Calculated properties

* hexagonal AuC2Hf4Zn (P-6m2): PBEsol density of electronic states g(E) within roughly 0.2 eV on either side of the Fermi level 0.582 states/eV per atom
* Ca2Ag2AlSn3 (Cm), at 0.5 GPa: SevenNet-l3i5 (machine-learned potential) Voigt–Reuss–Hill shear modulus 13.69 GPa, Hill-averaged Young's modulus 37.82 GPa, Voigt-Reuss-Hill Poisson ratio ν_VRH 0.381, speed of sound (longitudinal, polycrystalline) 3.489 km s⁻¹, polycrystalline transverse sound velocity 1.529 km s⁻¹, θD from elastic constants 178.0 K
* orthorhombic Mg2S4Sn (Cmc21): HSE06 theoretical VBM–CBM gap 1.58 eV; vs experimental value: Mg2S4Sn (orthorhombic, Pnma): band gap = 2.05 eV (approximate)
* cubic CaGeIn2 (Fm-3m): r2SCAN ΔHf -0.12 eV per atom
* orthorhombic Al2Rh3Ru3 (Pmmm): PBEsol density of electronic states g(E) within roughly 0.2 eV on either side of the Fermi level 1.171 states/eV per atom
* TaWCo4 (P-3m1): LDA density of electronic states g(E) within roughly 0.4 eV on either side of the Fermi level 1.476 states/eV per atom
* rhombohedral Br3Si (R-3): rev-vdW-DF2 theoretical VBM–CBM gap 3.81 eV
* trigonal Al2CuNi3 (P3m1): MACE-MPA-0 (machine-learned potential) ΔHf -0.20 eV per atom
* tetragonal InMnRh2 (P4/mmm), +2% biaxial strain in the (001) plane: PBEsol density of electronic states g(E) within roughly 0.2 eV on either side of the Fermi level 0.726 states/eV per atom, average Fermi velocity 2.261 10⁵ m/s, spin polarization ratio near the Fermi energy 70.08 %, maximum site-projected spin moment 3.611 Bohr magnetons, E_strain 8.579 meV atom⁻¹, average in-plane stress (σxx + σyy)/2 (tensile > 0) 4.338 GPa
* tetragonal K2Se4SnZn (I-42m): PBEsol min. optical phonon freq. at Γ (imag. as negative) 69.65 cm-1, mean clamped-ion dielectric constant 6.260, directionally averaged long-wavelength refractive index 2.502
* cubic LaMgNi4 (F-43m), +3% biaxial strain in the (001) plane, other dimensions held: PET-OMAD-S (machine-learned potential) E_strain 18.90 meV atom⁻¹, average in-plane stress (σxx + σyy)/2 (tensile > 0) 6.511 GPa
* rhombohedral CuGeSe2 (R-3m): PET-OMAD-S (machine-learned potential) elastic stiffness c44 33.25 GPa, Voigt-Reuss-Hill Poisson ratio ν_VRH 0.342, speed of sound (longitudinal, polycrystalline) 4.205 km s⁻¹, polycrystalline transverse sound velocity 2.060 km s⁻¹, θD from elastic constants 261.0 K
* hexagonal GeSi (P-6m2), -1.5% biaxial strain in the (10-10) plane: HSE06 theoretical VBM–CBM gap 0.93 eV; vs experimental value: Si0.5Ge0.5 (alloy, amorphous): optical gap = 1.45 eV (film, hydrogenated a-Si,Ge:H, about 50 at.% Ge, glow discharge, Tauc plot)
* Ba3Lu2O6 (I4/mmm): r2SCAN strong-absorption edge at α = 10 × 10⁴ cm⁻¹ 4.316 eV, reflectance at 589 nm 12.16 %, index of refraction at 589 nm 2.071, extinction coefficient k at 589 nm 0.000, index of refraction at 193 nm 2.408, extinction coefficient k at 193 nm 0.817
* orthorhombic NiPbTi (Cmcm): PBEsol theoretical density 10.71 g/cm^3, avg. NN distance rNN 2.659 Å, length of lattice vector a 4.449 Å, length of lattice vector b 7.699 Å, cell parameter along the c axis 5.683 Å, average Ni-site bond length (11 nearest neighbors) 2.817 Å
* tetragonal Al2GeSe (I-42d), -1.6% biaxial strain in the (001) plane: PBEsol volume per atom 23.4 Å³/atom
* cubic AgHgLa2 (Fm-3m): PBEsol ΔHf -0.38 eV per atom
* tetragonal As2MoNi9 (P4/mmm), +2.4% biaxial strain in the (110) plane: r2SCAN density of electronic states g(E) within roughly 0.4 eV on either side of the Fermi level 1.001 states/eV per atom, E_strain 12.01 meV atom⁻¹, average in-plane stress (σxx + σyy)/2 (tensile > 0) 7.238 GPa
* Pt5CuSi (P4/mmm): PET-OMat-S (machine-learned potential) volume per atom 15.3 Å³/atom
* V2InN (P63/mmc), on the lattice of Ti2InN: PBEsol+DMFT maximum long-time d-shell magnetic moment in the paramagnetic phase 0.401 Bohr magnetons, largest instantaneous d-shell magnetic moment 1.902 Bohr magnetons, quasiparticle mass renormalisation 1.444
* stibnite S3Sb2, +1.5% shear strain between [001] and [010]: rev-vdW-DF2 theoretical VBM–CBM gap 1.21 eV; vs experimental value: unstrained S3Sb2 (Pnma): band gap = 1.7 eV (0 K)
* monoclinic In2Se (C2/m), -1.2% biaxial strain in the (100) plane: r2SCAN theoretical VBM–CBM gap 0.00 eV
* TaNb3Mo3Al (R3), -0.75% biaxial strain in the (11-20) plane: MACE-MPA-0 (machine-learned potential) volume per atom 16.9 Å³/atom
* tetragonal CaMoS4 (I41/a): r2SCAN volume per atom 24.2 Å³/atom